Computed values

| Compound | Case | Theory | B-C distance (breaking bond) [Å] | B-C Mayer bond order (breaking bond) | H-Cl distance (breaking bond) [Å] | H-Cl Mayer bond order (breaking bond) | B-Cl distance (forming bond) [Å] | B-Cl Mayer bond order (forming bond) |
|---|---|---|---|---|---|---|---|---|
| TS of the protolysis BCl(CH3)2(g) + HCl(g) → BCl2CH3(g) + CH4(g) | on the S = 0 spin surface | ωB97X-D3(BJ) | 1.72 | 0.81 | 1.54 | 0.47 | 2.16 | 0.63 |